r²SCAN-D4//ωB97X-D3(BJ) predicts that the gas-phase dissociation MoCpCl(CO) → MoCp(CO) + Cl (remark: not checked against measurements; a ground state's spin is unsure) has a bond cleavage energy at 0 K of 4.64 eV.
r²SCAN with semicore states gives an O atom (bonded to 3 In at 2.06 to 2.16 Å) in In₂O₃ in the amorphous state (defect-free, quenched sample 4) (remark: such values missed their lab check; a learned potential made the glass) a C_Q (e²qQ/h) of ¹⁷O of 4.37 MHz.
ωB97M-V/SMD//B3LYP-D4 gives the aqueous cleavage of the Si-Si bond of SiH2(OH)-SiH2BH3⁻ (a cluster model of boron-doped silicon) by F⁻ (3 further explicit waters, etchant at 1 mol/L, associative path) (remark: this method missed its lab check; continuum solvation is poor at so high a charge) a maximum Gibbs energy rise from the reactants or any minimum to a later transition state at 25 °C of 126.2 kJ/mol, a log10 of the Eyring rate constant per bond (s⁻¹) at 25 °C and 1 M etchant of -9.3 and an Eyring log(k2/M⁻¹ s⁻¹) per bond at 25 °C and infinite dilution of -9.3.
transition-state theory on ωB97M-V//r²SCAN+rVV10 gives the reaction [C4H9S]* + Ru(EtCp)2 → EtCp* + [C4H9S]Ru(EtCp) (Ru(EtCp)2 = bis(ethylcyclopentadienyl)ruthenium) at a full inhibitor layer of butanethiol (bound by BuSH + OH* → C4H9S* + H2O; 3.0 per nm²) on hydroxylated monoclinic ZrO2(-111), with 4.5 bridging OH per nm² (1.33 nm² cell, gas at 10 Pa) (remark: not checked against measurements; no saddle was found; the products lie above the transition state; with estimated vibrations) a log10 of the reaction probability at 250 °C of -32.5.